Within r2SCAN, PbHg3S2Te2 (Amm2) (remark: without LO-TO splitting) is found to have an ω_max(Γ) of 269 1/cm.